First-principles data

At the LDA level, PbZnSeTe (R3m, #160) shows a formation energy of -0.30 eV/atom.
At the LDA level, Ga4Se3S (P3m1) (remark: doubtful: it includes the strain energy of another functional's geometry) shows a formation energy of -0.57 eV/atom.
At the PET-OMat-S (machine-learned potential) level, Ta3Nb4Ru7 (P4mm, #99) shows a formation energy of -0.24 eV/atom.
At the MACE-MPA-0 (machine-learned potential) level, Rb3Sr (Pm-3m, #221) shows a formation energy of 0.12 eV/atom.
According to PBE, Ba2ZrTe4 (I4/mmm) has a formation energy of -1.30 eV/atom.
At the MS2 level, GeSi9 (R3m) (remark: doubtful: it includes the strain energy of another functional's geometry) shows a formation energy of 0.02 eV/atom.
According to PBEsol, NiCoCu4Al6 (P2/m, #10) has a formation energy of -0.26 eV/atom.
According to MACE-MPA-0 (machine-learned potential), SnGe2SeTe2 (P3m1, #156) has a formation energy of -0.22 eV/atom.
At the MACE-MPA-0 (machine-learned potential) level, MoCoAl10 (R-3, #148) shows a formation energy of -0.17 eV/atom.
According to optB88-vdW, ZrTaCSi (R3m, #160) (remark: doubtful: it includes the strain energy of another functional's geometry) has a formation energy of -0.57 eV/atom.
At the PBE+U level, GdNi2Ga2Al (P6/mmm) shows a formation energy of -0.58 eV/atom.
At the r2SCAN level, Cu2HgPbTe4 (I-42m) shows a formation energy of -0.16 eV/atom.
At the PBEsol level, In4PbSi (R3m, #160) shows a formation energy of 0.18 eV/atom.
At the r2SCAN level, K2Cd3Ga3 (R3m, #160) (remark: doubtful: it includes the strain energy of another functional's geometry) shows a formation energy of 0.13 eV/atom.
At the PBE level, Mn4Co11Ge5 (R-3m, #166) shows a formation energy of -0.21 eV/atom.
At the PBEsol level, Nb4WC5 (R-3m, #166) (remark: doubtful: it includes the strain energy of another functional's geometry) shows a formation energy of -0.49 eV/atom.
At the PBE level, MgZnO2 (P-1, #2) shows a formation energy of -1.98 eV/atom.
At the PBE+D3(BJ) level, HfSe2 (Pa-3) shows a formation energy of -1.05 eV/atom.
According to MACE-MPA-0 (machine-learned potential), ZrPtSiP (P4/nmm, #129) has a formation energy of -0.73 eV/atom.
At the vdW-DF-cx level, Ni4GeSi3 (R3, #146) (remark: doubtful: it includes the strain energy of another functional's geometry) shows a formation energy of -0.35 eV/atom.
At the MACE-MPA-0 (machine-learned potential) level, CoCu5 (P4/mmm, #123) shows a formation energy of 0.06 eV/atom.
According to PBE, WSO6 (P4/mmm, #123) (remark: doubtful: it includes the strain energy of another functional's geometry) has a formation energy of -0.88 eV/atom.
At the PBE level, Ge2ZrNbO6 (Amm2) shows a formation energy of -2.07 eV/atom.
At the MACE-MPA-0 (machine-learned potential) level, Co3Ag3Sn2 (R3m) shows a formation energy of 0.25 eV/atom.